Computed values

Calculations on Cs$_4$IrS$_4$ (No. 12) (+3% uniaxial deformation along [100], cell otherwise fixed) with revPBE0 (remark: not the ground state) yield a theoretical band gap of 1.7 eV. With HSE, we obtain for AsCuPZr$_2$ (No. 156) (pressure: 7.5 GPa) a theoretical band gap of 0.0 eV.